DFT results

With PBE+D3(BJ), we obtain for La4S5O (Cm) a direction-averaged hole mass mh (harmonic mean) of 0.675 m0.